DFT results

step Mo((CH<sub>3</sub>)<sub>3</sub>CN)2(N(CH<sub>3</sub>)<sub>2</sub>)2* ⟶ Mo((CH<sub>3</sub>)<sub>3</sub>CN)2(CH<sub>3</sub>NCH<sub>2</sub>)(N(CH<sub>3</sub>)<sub>2</sub>)* + H* over Mo(110) bearing 9.1 × 10¹⁴ CO cm⁻², surface cell area 1.75 nm² / harmonic transition-state theory on r²SCAN+rVV10//rev-vdW-DF2 (remark: the same calculation in rev-vdW-DF2 missed its lab check on clean surfaces' barriers; may be too fast, as any rise to the separated fragments isn't counted) / log10 of the forward rate constant in s⁻¹ (200 °C) 8.7 / log10 of the forward rate constant in s⁻¹ (300 °C) 9.5 / log10 of the forward rate constant in s⁻¹ (400 °C) 10.1
gas-phase ion-pair formation e⁻ + SiMe3(NMe2) → SiMe3⁻ + NMe2⁺ (rearranged) + e⁻ / PBE0-D3(BJ)//ωB97X-D3(BJ) (remark: not checked against measurements) / thermochemical threshold energy at 0 K 9.01 eV
V_Ga near the Al<sub>2</sub>SiO<sub>5</sub>/GaN(0001) interface, 1.5 Å deep in GaN from interface 2, the N-polar (000-1) face of GaN in contact with Al<sub>2</sub>SiO<sub>5</sub>, 4-fold N coordinated / DFT-r2SCAN (remark: one site in one model; a metastable level in HSE06; the defect moves or rebonds away from this site; the same calculation in HSE06 missed its lab check) / transition level above valence band of GaN (+2/-1) 1.18 eV / transition level above valence band of GaN (+1/0) 1.41 eV
a-InGaO (In:Ga = 2:1), O atom (neighbours Ga at 1.90 Å (which has 4 O), In at 2.12 Å (6 O), In at 2.17 Å (6 O), In at 2.26 Å (6 O)), pristine, quenched model 6, 1 eV broadening, energies calibrated against the measured ZnO peak / r²SCAN with half a core hole (remark: such values missed their lab check; a learned potential made the glass) / onset of the O K-edge absorption (where the cross-section reaches 0.25 Mb) 532.76 eV / centroid of the O K-edge absorption (over 528 to 548 eV) 538.95 eV / peak energy of the O K-edge absorption (1st of 3 peaks) 534.5 eV / peak energy of the O K-edge absorption (2nd of 3 peaks) 538.6 eV / peak energy of the O K-edge absorption (3rd of 3 peaks) 543.6 eV
NiSi<sub>2</sub> (Fm-3m, no. 225), F randomly substituted for Si, 9% of Si sites, equivalent to 5.8 per 100 total lattice sites, no thermal vibrations, isotropic average / PBEsol + Kubo-Greenwood (remark: many defects may have changed form on relaxing; not fully relaxed) / residual resistivity 134 μΩ cm / residual resistivity per defect concentration 23 μΩ cm per % of sites
fluorinated anatase TiO2(001), with 4.7 terminal F per nm², after replacing 1.6 O per nm² by 2 F each, reaction O(surface) + 2 HF(g) → 2 F(surface) + H2O(g), 1.28 nm² cell / rev-vdW-DF2//r²SCAN+rVV10 (remark: not checked against measurements; a rebuilt layer, which a real surface needn't reach) / mean reaction energy (from zero up to this coverage) -1.26 eV / mean reaction energy (from 0.8 per nm² up to this coverage) -1.22 eV
non-crystalline In–Ga–Zn oxide with [In]:[Ga]:[Zn] = 3:1:1, O atom (bonded to 3 In; 2.86 Å from the defect) at interstitial H (charge -1; as H on metal; nearest metals Ga at 1.8 Å, In at 1.9 Å, Zn at 3.0 Å, In at 3.4 Å and In at 3.4 Å) / DFT-r2SCAN (remark: such values missed their lab check; a learned potential made the glass; usually not the lowest form at this charge) / quadrupole coupling C_Q of ¹⁷O 4.93 MHz / field-gradient asymmetry η 0.78
Al<sub>2</sub>MgO<sub>4</sub> spinel (Fd-3m, no. 227), Bi<sub>Mg</sub> / DFT-HSE06 / distance from the Bi atom to its nearest neighbour, O (charge 0) 2.12 Å / displacement of the Bi atom from the lattice site (charge 0) 0.32 Å / distance from the Bi atom to its nearest neighbour, O (charge -1) 2.14 Å / displacement of the Bi atom from the lattice site (charge -1) 0.45 Å
polar orthorhombic ZrO<sub>2</sub> (space group Pca2_1) with 6.25% of the cations replaced by Zn and 6.25% by Mo, stress-free, one Zr<sub>28</sub>Zn<sub>2</sub>Mo<sub>2</sub>O<sub>64</sub> SQS, monodomain, 1 = long axis, 3 = polarization direction with fluorite as the nonpolar reference / DFT (LDA) (remark: not checked against measurements) / piezoelectric constant d33 -3.4 pm/V / piezoelectric constant d31 -2.9 pm/V / piezoelectric constant d32 -3.0 pm/V / piezoelectric constant d15 -2.5 pm/V / piezoelectric constant d24 11.3 pm/V / piezoelectric constant d33,f of a clamped film (along c) -5.30 pm/V
Cu (Fm-3m, no. 225), cleavage fracture on a (111) plane decorated with In_Cu substitutional defects, 6.03 In atoms/nm² (1 per 3 primitive surface cells), charge-neutral supercell, cleaved between atomic layers 2.06 Å apart / RPBE on rescaled r²SCAN geometries (remark: not checked against measurements) / relaxed work of separation (both faces together) 1.291 J/m²
a-InZnO (In:Zn = 5:1), In atom (with a share of the trapped electrons; neighbours O at 2.14, 2.18, 2.23, 2.32 and 2.45 Å; nearest metal In at 3.03 Å; 2.69 Å from the defect) at interstitial H (charge -1; as a hydroxyl; nearest metals In at 2.6 Å, In at 2.7 Å, In at 2.7 Å, In at 3.0 Å and In at 3.1 Å) / DFT-r2SCAN (remark: not checked against measurements; a learned potential made the glass; it may ionize in a larger cell; metals trap two of the electrons, and in HSE06 such forms are almost never as stable as charge +1; includes a lasting rearrangement of the glass; without the cell's charged background, about 0.2 eV higher per unit of positive charge; with the core hole its sign may differ) / initial-state In 1s binding-energy shift (relative to its element's mean in the defect-free film) 0.22 eV / initial-state In 1s binding-energy shift (relative to the same atom without the defect) 0.06 eV
V<sub>2</sub>N (P-31m, no. 162), lithium diffusing by the vacancy mechanism, V-site substitutional–vacancy pair, vacancy also on the V site / optB86b-vdW on r²SCAN geometries (remark: the same calculation in r2SCAN missed its lab check; a structure wasn't relaxed in its final electronic state) / activation energy of diffusion at a fixed vacancy concentration 2.47 eV